{"compound": "(0001)-oriented 4H-germanium surface", "system": "6.6 Å film, hydrogen-capped", "method": "PBE", "ionization potential [eV]": 4.62}
{"compound": "(11-20)-oriented In2BAs3 surface", "space_group": "P3m1, No. 156", "system": "6.1 Å film", "method": "PBE+D3(BJ)", "ionization potential [eV]": 4.54}
{"compound": "(100)-oriented BiMgK surface", "space_group": "P4/nmm, No. 129", "system": "9.7 Å film", "method": "PBEsol", "ionization potential [eV]": 3.46}
{"compound": "(0001)-oriented hexagonal sodium bismuthide surface", "space_group": "P6_3/mmc, No. 194", "system": "19.3 Å film", "method": "WC", "ionization potential [eV]": 2.80}
{"compound": "rock-salt YN", "space_group": "Fm-3m", "system": "(110) surface, 10.4 Å film", "method": "PBE", "ionization potential [eV]": 2.89}
{"compound": "(110)-oriented ordered PbS0.8Se0.2 surface", "space_group": "I4/mmm, No. 139", "system": "5.9 Å film", "method": "r²SCAN", "ionization potential [eV]": 4.34}
{"compound": "ordered InSe0.5S0.5", "space_group": "R3m, No. 160", "system": "2D sheet, 2 layers", "method": "PBE+D3(BJ)", "remark": "doubtful", "ionization potential [eV]": 6.02}
{"compound": "(110)-oriented cubic cadmium telluride surface", "space_group": "F-43m, No. 216", "system": "9.1 Å film", "lab value": "ionisation energy 5.79 eV (single crystal, (110) face, 1x1 surface)", "method": "r²SCAN", "ionization potential [eV]": 5.57}